Relaxed structures from a DFT study of interstitial O near the interface of SiO2 on Si3N4

They can include metastable forms and reference structures, such as a clean host or a free molecule. Learned potentials proposed many of the starting structures, and made any amorphous part.

A periodic cell (H11N81O76Si97), relaxed in HSE06:
265
Lattice="11.3 0 0 0 11.3 0 0.0291 0.0511 25.4063" pbc="T T T"
O 6.22 10.188 0.087
Si 6.783 8.66 0.208
N 10.555 7.795 0.251
O 9.006 5.77 0.42
Si 3.172 9.676 0.372
O 10.53 10.551 0.353
Si 9.614 2.272 0.651
O 11.079 2.963 0.828
O 4.936 5.904 0.753
N 4.273 8.404 0.789
N 1.823 7.63 0.853
Si 1.164 2.08 1.029
Si 6.099 4.821 1.074
N 3.693 11.154 1.088
N 1.785 9.05 1.167
Si 5.443 10.958 1.24
N 8.288 3.122 1.26
Si 3.427 4.004 1.322
Si 9.951 6.643 1.406
N 6.213 1.091 1.573
O 2.493 2.716 1.7
N 5.025 3.584 1.731
N 9.24 0.904 1.801
N 6.619 7.998 1.82
Si 10.608 11.181 1.879
Si 7.737 1.63 2.031
N 11.266 5.703 2.02
Si 1.528 6.498 2.113
N 0.665 0.958 2.206
N 2.668 5.19 2.297
N 7.085 5.316 2.414
Si 5.04 8.465 2.377
Si 5.48 2.213 2.694
Si 8.029 3.929 2.767
Si 1.262 9.294 2.791
N 5.182 10.113 2.777
Si 7.365 6.954 2.95
N 9.12 7.139 2.895
N 10.936 9.878 2.922
Si 3.734 11.074 2.892
H 10.23 9.157 3.015
N 7.056 2.584 3.369
Si 10.994 4.711 3.429
N 1.401 7.707 3.378
H 3.571 7.006 3.518
N 4.281 1.321 3.616
N 2.369 10.321 3.596
N 0.879 3.514 3.706
N 9.495 3.925 3.688
N 4.394 7.555 3.7
Si 0.704 1.78 3.827
Si 2.371 4.362 3.803
H 9.7 1.855 4.058
N 10.47 1.358 4.471
Si 9.628 6.743 4.533
N 6.802 7.415 4.578
N 11.125 6.014 4.69
N 2.388 5.734 4.773
N 1.934 1.249 4.947
N 3.442 3.604 4.926
Si 1.284 6.956 4.896
Si 3.516 1.941 5.086
N 8.408 5.58 5.105
H 7.401 2.489 5.189
Si 5.222 7.257 5.173
Si 1.893 10.827 5.176
Si 9.028 4.05 5.427
N 0.325 10.465 5.7
Si 10.283 0.358 5.79
N 9.241 7.809 5.838
N 8.058 2.737 5.935
Si 7.763 6.876 5.915
Si 3.308 5.021 5.96
N 4.861 5.709 6.033
N 1.829 7.73 6.343
N 3.058 10.18 6.285
N 8.923 10.714 6.272
H 10.831 5.015 6.359
H 5.545 10.719 6.393
N 10.155 4.318 6.646
N 5.048 8.316 6.576
N 4.172 1.588 6.666
Si 3.344 8.563 6.865
Si 9.278 9.111 6.89
Si 4.284 11.181 6.964
N 10.71 0.88 7.343
N 2.308 5.181 7.397
Si 5.794 5.298 7.433
N 6.996 6.587 7.396
Si 0.324 10.662 7.408
Si 7.47 2.515 7.534
N 6.066 3.568 7.638
N 7.683 9.195 7.729
Si 7.977 10.926 7.744
Si 1.868 6.796 7.824
N 6.792 0.896 7.908
Si 6.324 8.164 7.858
N 10.737 9.295 7.96
Si 4.681 2.575 8.088
N 1.615 0.23 8.151
Si 10.247 3.815 8.237
N 0.584 3.183 8.267
Si 0.528 1.522 8.423
N 3.202 7.7 8.39
N 8.92 2.737 8.503
Si 1.963 4.071 8.641
N 4.217 10.881 8.692
N 3.266 3.091 8.891
N 4.934 5.546 8.87
N 0.596 6.958 8.979
Si 5.667 0.396 9.236
N 8.87 11.188 9.186
Si 0.232 8.614 9.304
Si 2.59 10.988 9.429
Si 4.34 7.015 9.476
N 5.647 8.156 9.48
Si 9.407 1.482 9.581
N 10.226 4.868 9.592
H 5.313 4.975 9.615
N 5.107 1.886 9.709
N 1.686 9.565 9.857
N 11.089 1.29 9.98
H 9.37 4.86 10.125
N 1.72 4.837 10.175
Si 0.253 5.74 10.22
N 6.466 10.672 10.301
Si 3.571 2.302 10.421
N 2.414 1 10.671
Si 8.052 11.202 10.678
N 10.911 8.687 10.899
Si 5.887 9.155 10.851
N 8.446 1.596 10.984
H 8.813 7.04 11.042
N 3.893 6.482 11.057
Si 0.657 0.863 11.376
Si 2.942 5.019 11.362
Si 1.185 9.212 11.46
N 3.672 3.469 11.724
Si 9.986 7.538 11.773
N 11.177 6.251 11.852
O 7.077 8.754 11.913
N 4.494 9.167 11.923
N 8.721 10.771 12.225
Si 3.782 7.635 12.328
N 0.965 10.675 12.272
N 2.052 8.014 12.395
Si 9.094 1.181 12.49
N 10.798 1.592 12.601
O 2.246 5.416 12.787
O 5.6 4.727 12.95
Si 1.167 6.615 12.937
Si 7.47 9.936 12.998
N 6.112 11.053 13.041
Si 4.529 3.519 13.271
N 9.626 8.159 13.323
Si 4.636 10.234 13.324
H 10.193 8.974 13.531
O 3.279 11.1 13.529
O 5.418 2.228 13.597
O 8.053 1.645 13.672
N 4.669 7.05 13.762
Si 1.716 10.728 13.797
Si 6.017 5.954 13.918
O 7.464 6.743 13.883
Si 6.527 1.14 13.96
Si 0.125 1.864 14.143
O 1.192 3.062 14.22
O 0.857 6.873 14.516
Si 8.428 7.92 14.519
O 0.933 0.545 14.62
O 3.602 3.7 14.634
N 7.606 9.431 14.642
O 1.516 9.413 14.685
N 4.882 9.541 14.904
O 10.263 2.122 15.212
O 6.211 5.155 15.325
Si 4.54 7.917 15.251
Si 2.253 3.245 15.445
O 6.424 0.52 15.471
Si 1.547 8.008 15.464
Si 6.33 10.179 15.618
O 3.071 7.635 15.835
O 9.127 7.708 15.957
O 2.425 1.816 16.252
O 5.651 7.391 16.333
O 1.54 4.309 16.493
Si 6.337 5.958 16.716
Si 10.256 1.925 16.807
O 10.505 5.728 16.844
O 0.837 8.185 16.893
O 8.769 1.471 17.166
Si 9.31 6.738 17.235
O 6.247 9.923 17.223
O 0.099 0.895 17.273
O 7.827 6.068 17.342
Si 1.703 0.823 17.378
Si 0.213 4.604 17.426
O 1.975 10.5 17.512
O 10.591 3.297 17.551
O 5.459 5.128 17.745
Si 1.238 9.171 18.129
O 4.686 2.753 18.261
Si 7.967 1.761 18.526
O 7.269 3.22 18.502
O 4.407 0.1 18.635
Si 5.87 10.72 18.584
O 6.839 0.671 18.725
O 2.296 1.497 18.726
Si 5.791 3.865 18.678
O 9.676 7.45 18.657
O 11.115 9.623 18.764
O 0.573 5.029 18.928
Si 3.88 1.579 19.041
O 2.101 8.285 19.218
Si 9.979 8.778 19.552
O 9.014 1.514 19.717
O 8.553 9.499 19.76
O 6.03 9.79 19.905
O 5.74 4.521 20.147
O 3.848 6.451 20.306
Si 0.802 4.831 20.513
Si 2.514 7.37 20.518
O 4.071 2.027 20.573
O 1.945 3.684 20.603
Si 7.359 9.76 20.839
O 1.35 6.307 20.971
Si 4.854 5.45 21.12
O 10.58 8.689 21.07
Si 8.942 0.939 21.223
O 10.745 4.372 21.335
Si 3.17 3.041 21.452
O 7.67 11.236 21.487
O 10.244 11.332 21.506
O 2.851 8.395 21.743
O 4.056 4.316 21.985
O 5.807 6.348 22.049
O 7.222 8.597 21.962
O 8.932 2.326 22.066
Si 10.813 9.946 22.103
O 1.092 10.247 22.337
Si 10.054 3.424 22.497
O 2.606 1.993 22.554
Si 6.795 7.315 22.884
Si 2.096 9.143 22.955
O 11.235 2.473 23.061
O 1.768 4.203 23.235
O 8.106 6.463 23.338
Si 1.465 2.595 23.506
O 10.055 9.56 23.469
O 1.069 8.084 23.619
O 9.332 4.269 23.689
O 3.493 6.524 24.072
O 3.047 9.721 24.138
Si 2.456 5.251 24.251
N 6.047 7.76 24.362
Si 8.337 5.3 24.459
H 9.47 1.796 24.709
O 1.61 1.812 24.909
O 1.058 5.803 24.861
O 6.891 4.756 25.013
Si 0.766 7.381 25.01
Si 9.899 9.296 25.049
Si 4.626 7.153 25.116
O 3.277 4.218 25.153
O 8.357 8.993 25.331

A periodic cell (H11N81O76Si97, charge -2), relaxed in HSE06:
265
Lattice="11.3 0 0 0 11.3 0 0.0291 0.0511 25.4063" pbc="T T T"
O 8.485 8.82 0.018
O 10.774 1.916 0.064
Si 1.122 7.795 0.103
N 1.701 6.201 0.173
O 6.365 10.139 0.178
O 10.625 10.561 0.245
Si 6.936 8.625 0.289
Si 9.248 1.847 0.382
O 9.039 5.929 0.393
Si 3.232 9.69 0.353
N 10.774 7.837 0.498
O 0.857 3.74 0.599
Si 1.072 2.11 0.798
O 5.108 5.912 0.78
N 4.249 8.344 0.806
N 1.743 9.152 0.967
Si 6.175 4.752 1.097
N 3.817 11.11 1.083
Si 3.517 3.606 1.27
Si 5.532 10.897 1.304
N 8.392 2.961 1.365
Si 1.242 5.094 1.353
Si 10.009 6.66 1.489
O 2.657 2.284 1.552
N 9.026 0.561 1.681
N 6.247 1.033 1.683
N 5.144 3.49 1.749
Si 10.606 11.244 1.77
N 6.643 7.949 1.862
N 0.531 1.139 2.148
N 11.108 5.519 2.126
Si 7.768 1.511 2.187
N 2.708 4.791 2.215
N 7.178 5.235 2.435
Si 5.043 8.423 2.387
Si 1.253 9.279 2.657
Si 5.538 2.161 2.773
Si 8.099 3.832 2.803
N 10.977 9.989 2.829
N 5.21 10.06 2.824
Si 3.77 11.074 2.874
Si 7.393 6.887 2.977
N 9.133 7.138 2.953
H 10.271 9.288 3.003
N 1.243 7.841 3.395
N 7.105 2.521 3.48
H 3.407 7.182 3.492
N 2.369 10.349 3.487
Si 10.964 4.681 3.608
N 4.329 1.29 3.683
N 4.349 7.509 3.678
Si 0.685 1.774 3.763
N 0.873 3.502 3.773
N 9.482 3.866 3.835
Si 2.391 4.317 3.793
H 9.745 2.026 4.175
N 10.447 1.355 4.451
Si 9.648 6.769 4.578
N 6.756 7.379 4.579
N 2.394 5.736 4.696
N 11.116 5.997 4.786
Si 1.285 6.993 4.756
N 1.917 1.222 4.911
N 3.422 3.583 4.976
Si 3.485 1.92 5.091
N 8.403 5.608 5.148
Si 5.169 7.233 5.149
Si 1.867 10.793 5.073
H 7.414 2.484 5.226
Si 8.978 4.078 5.51
N 0.302 10.477 5.681
Si 10.27 0.371 5.766
Si 3.256 5.033 5.93
Si 7.727 6.894 5.921
N 9.198 7.839 5.864
N 8.031 2.752 6.008
N 4.815 5.71 6.05
N 1.844 7.693 6.306
N 3.016 10.178 6.256
N 8.901 10.74 6.288
H 10.746 5.097 6.425
H 5.514 10.718 6.43
N 5.015 8.313 6.566
N 4.131 1.577 6.696
N 10.091 4.385 6.737
Si 3.303 8.554 6.827
Si 9.257 9.138 6.898
Si 4.231 11.171 6.961
N 10.693 0.893 7.337
N 2.267 5.184 7.389
Si 5.748 5.316 7.44
N 6.958 6.602 7.41
Si 0.328 10.682 7.374
Si 7.43 2.536 7.581
N 6.024 3.584 7.676
N 7.651 9.219 7.746
Si 7.952 10.945 7.745
Si 1.841 6.805 7.787
Si 6.285 8.183 7.839
N 6.766 0.911 7.936
N 10.732 9.327 7.964
Si 4.638 2.578 8.083
N 1.597 0.251 8.162
N 0.545 3.198 8.314
Si 10.211 3.841 8.296
Si 0.497 1.532 8.418
N 3.162 7.721 8.389
N 8.887 2.759 8.556
Si 1.933 4.091 8.639
N 4.187 10.88 8.703
N 3.232 3.107 8.903
N 4.894 5.569 8.886
N 0.575 6.976 8.98
Si 5.632 0.406 9.235
N 8.842 11.202 9.2
Si 0.224 8.635 9.296
Si 2.572 11.006 9.431
Si 4.3 7.045 9.464
N 5.613 8.183 9.48
Si 9.389 1.489 9.592
H 5.289 5.009 9.63
N 5.07 1.891 9.719
N 10.207 4.886 9.66
N 1.675 9.586 9.873
N 11.067 1.291 9.991
N 1.705 4.863 10.185
H 9.37 4.86 10.221
Si 0.244 5.772 10.23
N 6.434 10.698 10.322
Si 3.546 2.323 10.423
N 2.393 1.019 10.692
Si 8.023 11.223 10.683
Si 5.86 9.176 10.844
N 10.9 8.712 10.899
N 8.428 1.612 11.003
N 3.873 6.518 11.063
H 8.799 7.067 11.069
Si 0.647 0.879 11.373
Si 2.928 5.053 11.36
Si 1.169 9.237 11.464
N 3.668 3.505 11.725
Si 9.982 7.571 11.778
N 11.17 6.286 11.873
O 7.042 8.779 11.927
N 4.474 9.202 11.936
N 8.7 10.786 12.233
Si 3.767 7.667 12.328
N 0.945 10.695 12.29
N 2.041 8.049 12.414
Si 9.084 1.192 12.497
N 10.785 1.61 12.612
O 2.238 5.45 12.796
O 5.621 4.771 12.93
Si 1.161 6.65 12.951
Si 7.439 9.968 12.999
N 6.092 11.093 13.054
Si 4.541 3.567 13.249
N 9.63 8.21 13.326
Si 4.62 10.268 13.33
H 10.176 9.046 13.502
O 3.27 11.144 13.542
O 5.43 2.28 13.605
O 8.055 1.658 13.694
N 4.678 7.084 13.761
Si 1.707 10.762 13.804
Si 6.033 5.998 13.902
O 7.48 6.792 13.883
Si 6.521 1.174 13.97
Si 0.127 1.899 14.142
O 1.208 3.089 14.192
O 0.863 6.912 14.537
Si 8.434 7.981 14.518
O 0.927 0.579 14.635
O 3.616 3.768 14.614
N 7.588 9.475 14.648
O 1.536 9.451 14.703
N 4.871 9.576 14.916
O 10.283 2.193 15.223
Si 4.55 7.945 15.25
O 6.244 5.193 15.302
Si 2.267 3.304 15.414
O 6.408 0.56 15.484
Si 1.562 8.046 15.479
Si 6.316 10.219 15.635
O 3.085 7.652 15.837
O 9.142 7.794 15.956
O 2.462 1.883 16.223
O 5.672 7.423 16.325
O 1.547 4.368 16.455
Si 6.379 5.996 16.694
Si 10.287 2.012 16.821
O 10.535 5.816 16.811
O 0.875 8.254 16.915
O 8.813 1.538 17.194
Si 9.342 6.819 17.227
O 6.239 9.971 17.244
O 0.148 1.006 17.291
O 7.868 6.123 17.315
Si 1.752 0.914 17.372
Si 0.237 4.692 17.407
O 10.6 3.397 17.547
O 2.007 10.591 17.496
O 5.53 5.141 17.716
Si 1.274 9.267 18.135
O 4.796 2.792 18.237
Si 8.045 1.789 18.585
O 7.357 3.258 18.598
O 9.699 7.536 18.641
Si 5.913 10.771 18.625
O 4.457 0.166 18.699
O 6.9 0.71 18.728
O 2.368 1.596 18.703
Si 5.875 3.918 18.7
O 11.143 9.709 18.754
O 0.613 5.139 18.889
Si 3.948 1.669 19.046
O 2.166 8.434 19.223
Si 10.021 8.854 19.559
O 9.116 1.484 19.74
O 8.604 9.588 19.775
O 6.093 9.847 19.944
O 5.802 4.655 20.124
O 3.911 6.6 20.233
O 4.126 2.199 20.545
Si 0.826 4.975 20.491
Si 2.571 7.493 20.518
O 1.988 3.854 20.587
O 1.38 6.451 20.909
Si 7.428 9.842 20.883
Si 4.924 5.629 21.077
O 10.635 8.714 21.053
Si 9.038 0.982 21.285
O 10.755 4.54 21.283
Si 3.245 3.249 21.414
O 7.712 11.332 21.507
O 10.268 11.306 21.641
O 2.905 8.448 21.779
O 4.106 4.525 21.932
O 9.061 2.409 22.044
O 5.891 6.533 21.967
O 7.344 8.693 22.012
Si 10.86 9.897 22.185
O 1.131 10.2 22.404
Si 10.166 3.539 22.482
O 2.747 2.298 22.572
O 0.13 2.659 22.895
Si 6.896 7.386 22.908
Si 2.204 9.171 23.051
O 8.152 6.434 23.29
O 1.771 4.502 23.461
O 10.132 9.349 23.503
Si 1.586 2.824 23.559
O 9.443 4.319 23.709
O 1.326 8.127 23.905
O 3.784 6.536 24.008
O 3.249 9.821 24.101
N 6.2 7.788 24.409
Si 8.416 5.331 24.476
Si 2.699 5.388 24.463
H 8.48 1.584 24.594
O 1.79 1.787 24.752
O 7.024 4.682 25.048
O 3.541 4.172 25.138
Si 10.043 9.225 25.125
Si 4.792 7.152 25.153

A periodic cell (H11N81O76Si97, charge -1, net moment 1 μB), relaxed in HSE06:
265
Lattice="11.3 0 0 0 11.3 0 0.0291 0.0511 25.4063" pbc="T T T"
O 8.483 8.82 0.031
O 10.768 1.893 0.08
Si 1.111 7.785 0.07
N 1.701 6.199 0.159
O 6.35 10.132 0.181
O 10.627 10.557 0.239
Si 6.93 8.619 0.281
Si 3.232 9.683 0.344
Si 9.235 1.85 0.371
O 9.047 5.903 0.392
N 10.772 7.844 0.495
O 0.809 3.737 0.652
Si 1.062 2.11 0.806
O 5.098 5.908 0.783
N 4.233 8.329 0.801
N 1.736 9.139 0.964
Si 6.171 4.75 1.095
N 3.804 11.097 1.1
Si 3.517 3.607 1.275
Si 1.249 5.101 1.344
Si 5.527 10.885 1.312
N 8.388 2.959 1.367
Si 9.996 6.665 1.468
O 2.643 2.297 1.575
N 9.008 0.555 1.671
N 6.237 1.021 1.695
Si 10.584 11.254 1.749
N 5.14 3.487 1.756
N 6.632 7.943 1.854
N 11.15 5.595 2.142
N 0.534 1.115 2.154
Si 7.76 1.511 2.186
N 2.712 4.806 2.219
N 7.172 5.238 2.436
Si 5.029 8.403 2.377
Si 1.224 9.356 2.605
Si 5.533 2.155 2.779
Si 8.093 3.835 2.8
N 5.197 10.036 2.834
N 10.941 9.972 2.809
N 9.127 7.149 2.94
Si 3.773 11.057 2.886
Si 7.383 6.891 2.973
H 10.221 9.287 2.994
H 3.569 6.884 3.437
N 7.103 2.522 3.479
N 1.301 7.91 3.471
N 2.36 10.303 3.504
Si 10.967 4.701 3.59
N 4.323 1.275 3.688
N 4.338 7.494 3.68
Si 0.675 1.775 3.764
N 0.863 3.513 3.775
N 9.487 3.895 3.822
Si 2.388 4.308 3.79
H 9.728 2.013 4.172
N 10.44 1.354 4.449
Si 9.623 6.794 4.572
N 6.762 7.385 4.581
N 2.407 5.737 4.692
N 11.127 6.073 4.743
N 1.917 1.212 4.891
Si 1.31 6.971 4.854
N 3.413 3.579 4.974
Si 3.485 1.914 5.096
Si 1.859 10.791 5.098
H 7.423 2.496 5.226
N 8.416 5.623 5.151
Si 5.18 7.236 5.158
Si 8.989 4.089 5.508
N 0.294 10.472 5.681
Si 10.264 0.378 5.775
Si 3.269 5.025 5.939
Si 7.73 6.906 5.931
N 9.198 7.857 5.86
N 8.043 2.766 6.004
N 4.823 5.709 6.046
N 1.855 7.706 6.33
N 3.026 10.179 6.253
N 8.898 10.748 6.291
H 5.517 10.724 6.419
H 10.745 5.139 6.455
N 5.026 8.317 6.565
N 4.13 1.582 6.693
N 10.11 4.398 6.725
Si 3.326 8.565 6.851
Si 9.257 9.15 6.907
Si 4.24 11.178 6.963
N 10.7 0.901 7.333
N 2.27 5.191 7.384
Si 5.756 5.316 7.445
N 6.963 6.605 7.413
Si 0.322 10.687 7.382
Si 7.438 2.541 7.581
N 6.029 3.586 7.668
N 7.655 9.225 7.748
Si 1.857 6.807 7.818
Si 7.952 10.954 7.753
N 6.766 0.919 7.931
Si 6.295 8.186 7.855
N 10.73 9.328 7.965
Si 4.644 2.581 8.088
N 1.601 0.252 8.155
N 0.553 3.202 8.303
Si 10.221 3.846 8.292
Si 0.504 1.537 8.422
N 3.181 7.723 8.398
N 8.898 2.764 8.546
Si 1.938 4.094 8.642
N 4.19 10.881 8.698
N 3.239 3.113 8.9
N 4.9 5.57 8.887
N 0.58 6.983 8.981
Si 5.636 0.408 9.238
N 8.846 11.212 9.2
Si 0.224 8.642 9.303
Si 2.572 11.01 9.433
Si 4.317 7.045 9.481
N 5.624 8.185 9.486
Si 9.392 1.499 9.599
N 10.211 4.897 9.648
H 5.283 5 9.63
N 5.072 1.893 9.716
N 1.675 9.589 9.869
N 11.072 1.297 9.989
N 1.712 4.872 10.179
H 9.378 4.856 10.215
Si 0.246 5.777 10.236
N 6.441 10.7 10.316
Si 3.548 2.328 10.426
N 2.394 1.024 10.682
Si 8.028 11.23 10.688
N 10.902 8.716 10.902
Si 5.868 9.181 10.855
N 8.431 1.621 11.003
N 3.881 6.518 11.069
H 8.802 7.071 11.066
Si 0.647 0.883 11.379
Si 2.932 5.054 11.365
Si 1.174 9.24 11.467
N 3.67 3.506 11.724
Si 9.981 7.574 11.783
N 11.172 6.289 11.872
O 7.055 8.785 11.927
N 4.48 9.204 11.936
N 8.706 10.794 12.232
Si 3.773 7.67 12.336
N 0.954 10.7 12.287
N 2.045 8.048 12.408
Si 9.087 1.2 12.502
N 10.79 1.616 12.61
O 2.237 5.449 12.794
O 5.618 4.774 12.93
Si 1.163 6.652 12.953
Si 7.449 9.972 13.005
N 6.099 11.095 13.051
Si 4.544 3.568 13.255
N 9.63 8.212 13.328
Si 4.626 10.272 13.334
H 10.188 9.037 13.517
O 3.276 11.148 13.537
O 5.431 2.279 13.6
O 8.057 1.665 13.694
N 4.678 7.087 13.763
Si 1.714 10.766 13.805
Si 6.033 5.999 13.905
O 7.478 6.795 13.882
Si 6.524 1.177 13.972
Si 0.13 1.903 14.144
O 1.212 3.092 14.193
O 0.865 6.917 14.535
Si 8.434 7.979 14.522
O 0.929 0.581 14.632
O 3.617 3.768 14.615
O 1.542 9.451 14.696
N 7.593 9.477 14.651
N 4.876 9.578 14.916
O 10.283 2.193 15.22
O 6.243 5.193 15.304
Si 4.552 7.948 15.254
Si 2.269 3.304 15.417
O 6.411 0.561 15.483
Si 1.565 8.049 15.48
Si 6.32 10.221 15.638
O 3.086 7.655 15.841
O 9.143 7.792 15.957
O 2.461 1.882 16.224
O 5.675 7.424 16.325
O 1.549 4.368 16.458
Si 6.379 5.995 16.696
Si 10.285 2.009 16.819
O 10.537 5.814 16.811
O 0.871 8.257 16.911
O 8.81 1.534 17.19
Si 9.342 6.814 17.227
O 6.243 9.969 17.245
O 0.145 1.002 17.288
O 7.869 6.12 17.316
Si 1.749 0.913 17.372
Si 0.237 4.689 17.406
O 10.6 3.394 17.547
O 2.006 10.591 17.496
O 5.528 5.145 17.721
Si 1.272 9.268 18.132
O 4.792 2.79 18.235
Si 8.04 1.788 18.579
O 7.354 3.257 18.594
O 9.699 7.532 18.642
Si 5.91 10.769 18.623
O 4.454 0.162 18.696
O 6.897 0.708 18.733
O 2.365 1.594 18.704
Si 5.872 3.915 18.697
O 11.142 9.709 18.756
O 0.61 5.137 18.891
Si 3.945 1.665 19.04
O 2.162 8.429 19.221
Si 10.019 8.85 19.553
O 9.111 1.483 19.736
O 8.603 9.584 19.778
O 6.087 9.842 19.943
O 5.794 4.641 20.127
O 3.91 6.597 20.237
O 4.124 2.19 20.543
Si 0.823 4.972 20.489
Si 2.568 7.488 20.51
O 1.979 3.845 20.595
O 1.381 6.445 20.915
Si 7.422 9.838 20.877
Si 4.918 5.618 21.075
O 10.635 8.712 21.051
Si 9.027 0.978 21.276
O 10.754 4.535 21.289
Si 3.243 3.238 21.407
O 7.707 11.325 21.509
O 10.262 11.309 21.642
O 2.904 8.45 21.772
O 4.095 4.518 21.937
O 9.049 2.404 22.043
O 5.888 6.516 21.974
O 7.338 8.689 22.012
Si 10.854 9.899 22.171
O 1.123 10.208 22.406
Si 10.159 3.529 22.472
O 2.744 2.289 22.572
O 0.115 2.643 22.903
Si 6.893 7.38 22.897
Si 2.201 9.179 23.033
O 8.152 6.435 23.297
Si 1.577 2.812 23.545
O 1.753 4.49 23.472
O 10.127 9.347 23.495
O 9.438 4.304 23.711
O 1.324 8.13 23.889
O 3.785 6.525 23.999
O 3.237 9.822 24.102
Si 2.699 5.379 24.445
N 6.198 7.782 24.406
Si 8.412 5.319 24.465
H 8.468 1.592 24.584
O 1.788 1.807 24.766
O 3.528 4.168 25.145
O 7.019 4.679 25.052
Si 4.791 7.141 25.142
Si 10.034 9.228 25.108
